Simulation summary

DFT-r2SCAN run on Zr (P63/mmc), Pd migration by the interstitial mechanism (remark: not checked against measurements) finished: dissolution energy of Pd at the rate-limiting saddle point (reference: bulk palladium) = 0.97 eV
r²SCAN ΔSCF run on hexagonal La₂O₃, nearest-neighbor V_La–Al_La pair, charge -3, atom: O with 1 Al at 1.79 Å and 2 La at 2.30 Å, 1.8 Å from the defect (remark: such values missed their lab check) finished: O 1s core-level shift relative to the same site in the perfect crystal = -0.25 eV, O 1s XPS chemical shift vs. the mean of all oxygen sites in the defect-free crystal = -0.12 eV, initial-state O 1s binding-energy shift with respect to the corresponding site in the pristine crystal = -0.67 eV, ΔEB(O 1s) due to final-state effects (vs. the same site in the pristine host) = 0.42 eV
G0W0@ωB97X-D3(BJ)//ωB97X-D3(BJ) run on gaseous Cr(C6H6), name: (benzene)chromium (remark: not checked against measurements) finished: IE of occupied level 13, numbered from the top with degenerate levels merged = 24.3 eV, IE of occupied level 14, numbered from the top with degenerate levels merged = 27.2 eV
DFT-r2SCAN run on alpha-Al2O3 (R-3c), C on O's site next to Zr on Al's site, charge +1, atom: C with 1 O at 1.71 Å, 3 Al at 1.97 to 2.03 Å and 1 Zr at 2.16 Å, part of the defect finished: ground-state Bader charge of C = -1.52 e